Computed values

Within r²SCAN, SrNiNpS3 (No. 63) is found to have a ΔEf of -1.80 eV/atom. Within HSE06, Sr2GeS8O28 (No. 14) is found to have a calculated Eg^dir of 5.73 eV and a calculated SOC-corrected band gap of 5.73 eV. Y2Pd3AlGe4 (No. 115) was studied in r²SCAN, where its optical reflectivity R at 450 nm equals 49 %, its optical reflectivity R at 550 nm equals 47 %, its optical reflectivity R at 633 nm equals 51 % and its optical reflectivity R at 650 nm equals 51 %. K2Zn2BiAs (No. 187) was studied in r2SCAN+rVV10, where its magnitude of the Bi quadrupole coupling constant equals 113 MHz, its max. NQR freq. (Bi) equals 18.9 MHz, its electric field gradient Vzz at As equals -14.0 ×10²¹ V/m², its As-site field-gradient asymmetry parameter equals 0.00, its magnitude of the As quadrupole coupling constant equals 105 MHz and its max. NQR freq. (As) equals 52.5 MHz. Within r²SCAN, CaAg3Al5 (Cmcm) is found to have a spectral extent of optical hyperbolicity of 0.00 eV and an interband ε2 averaged over 800–2500 nm of 45. Within r²SCAN, ZrSb4O12 (No. 139) is found to have a 2p-projected electron count per O site in the occupied bands of 5.0 and an oxygen 2p band centre (filled states only, valence band top at zero) of -2.45 eV. Within r²SCAN, La2Rh4Sn3As (No. 115) is found to have a density of states at the Fermi level with spin-orbit coupling of 0.51 per eV per atom. Within r²SCAN, YAg4Ga2 (No. 65) is found to have a ⟨V_Bader⟩(Y) of 17.2 Å3, a ⟨V_Bader⟩(Ag) of 19.3 Å3 and a ⟨V_Bader⟩(Ga) of 19.0 Å3. Within r2SCAN+U, Ca2AlMoO5 (Cc) is found to have a B/G ratio of 2.47, a longitudinal sound velocity of 7.07 km/s, a vt of 3.63 km/s, a Debye sound velocity vD of 4.06 km/s, a θD of 516 K and an amorphous limit of the lattice thermal conductivity of 1.5 W m-1 K-1. Within r2SCAN+U, huntite-type yttrium chromium borate is found to have a ΔE_hull of 14 meV/atom and a mass density of 4.11 g/cc. Within HSE06, Na2Sm2Ti3O10 (No. 139) (remark: 4f levels left out) is found to have a calculated energy band gap of 3.64 eV. Within r²SCAN, HfZrZn17 (No. 160) is found to have a ΔEf of -0.16 eV/atom. K2TlVCl6 (No. 2) was studied in r2SCAN+U+rVV10, where its largest local spin moment inside an integration sphere equals 1.75 μB. Sc5Ni2Pt (No. 140) was studied in r²SCAN, where its stiffness coefficient c11 equals 130 GPa, its stiffness coefficient c12 equals 92.8 GPa, its stiffness coefficient c13 equals 74.1 GPa, its stiffness coefficient c33 equals 111 GPa, its stiffness coefficient c44 equals 8.6 GPa and its stiffness coefficient c66 equals 13.0 GPa. CePt2Ge2 (P4/nmm) was studied in r²SCAN, where its first-neighbor distance r(Pt–Ge) equals 2.47 angstrom and its first-neighbor distance r(Ce–Ge) equals 3.27 angstrom. Pa2SeBr8 (No. 12) was studied in HSE06, where its calculated Eg^dir equals 2.02 eV, its calculated SOC-corrected band gap equals 1.77 eV and its calculated minimum direct band gap with spin-orbit coupling equals 1.77 eV. Rb2PdPt2S4 (No. 69) was studied in r2SCAN+rVV10, where its hole mass parallel to the c-axis equals 0.85 m0, its effective mass of holes in the a direction equals 1.5 m0 and its hole effective mass along b equals 2.3 m0. Within r²SCAN, Pt5Zn2Ga (No. 55) is found to have a DOS at the Fermi level of 0.40 per eV per atom. Within r²SCAN, CaLa2Au8 (No. 12) is found to have a bare conduction-electron plasma energy Ep of 3.43 eV, a lowest of the three principal unscreened plasma energies of 2.89 eV, a lowest volume plasmon energy Ep of 10.74 eV, a localised surface plasmon Q factor (−ε1/ε2) for 633 nm light of 0.53, an opaque-surface solar absorptance α_sol of 39 % and a visible light transmission (VLT) through a 10 nm film of 36 %. Within r²SCAN, Mn3Ge (No. 223) is found to have a real part of the dielectric constant at a wavelength of 633 nm of 2.7 and an imaginary part of the relative permittivity at 633 nm of 16. Within r²SCAN, β-K2SO4-type cesium selenate is found to have an energy offset between the first and second valence bands of 0.00 eV. Sr2HfTcO6 (No. 225) was studied in r²SCAN, where its ΔE_hull equals 20 meV/atom, its cohesive energy equals 6.35 eV/atom, its mass density equals 6.89 g/cc and its ΔHf (incl. SOC) equals -3.019 eV/atom. Ba12Pt5As (No. 12) was studied in r2SCAN+rVV10, where its worst-axis resistivity scaling figure of merit ρ0 × λ equals 70.3 ×10⁻¹⁶ Ω m². The 119Sn Mössbauer effect in La3Rh3Sn (No. 63) was studied in r²SCAN, where its Sn Mössbauer shift δ (w.r.t. CaSnO3 or SnO2) equals 1.75 mm/s, its Sn Mössbauer ΔEQ equals -0.44 mm/s, its electric field gradient Vzz at Sn equals 5.32 ×10²¹ V/m² and its Sn-site field-gradient asymmetry parameter equals 0.01. Within r²SCAN, MgTi2O2(PO4)2 (No. 43) is found to have an effective electron mass in the a direction of 5.0 m0 and an effective electron mass in the c direction of 6.3 m0. Within r²SCAN, Mo2Rh9Zn (No. 123) is found to have an electric field gradient Vzz at Mo of 1.17 ×10²¹ V/m², a Mo-site field-gradient asymmetry parameter of 0.00, a magnitude of the Mo quadrupole coupling constant of 0.622 MHz, a max. NQR freq. (Mo) of 0.187 MHz, an electric field gradient Vzz at Zn of 1.52 ×10²¹ V/m² and a Zn-site field-gradient asymmetry parameter of 0.00. Ba4YRu3O12 (No. 8) was studied in HSE06, where its calculated energy band gap equals 1.62 eV. Mn2GaCr3O8 (No. 166) was studied in r2SCAN+U, where its electron mass m* in the basal (ab) plane equals 0.98 m0 and its effective electron mass in the c direction equals 1.1 m0. Within r2SCAN+rVV10, CsGaS3 (No. 14) is found to have a ΔEf of -1.01 eV/atom. Y2AgZnAs2O2 (P-4m2) was studied in r²SCAN, where its volume-normalised absorption cross-section of a small spherical particle in water over 400–700 nm equals 2.7 μm²/μm³ and its volume-normalised absorption cross-section of a small spherical particle in water over 700–1350 nm equals 17 μm²/μm³. CsFe2GeI8 (No. 1) was studied in r2SCAN+U+rVV10, where its average volume per atom equals 42.3 Å3/atom. Ti5NbCo4 (No. 123) was studied in r²SCAN, where its worst-axis resistivity scaling figure of merit ρ0 × λ equals 21.7 ×10⁻¹⁶ Ω m² and its transport spin polarization equals 27 %.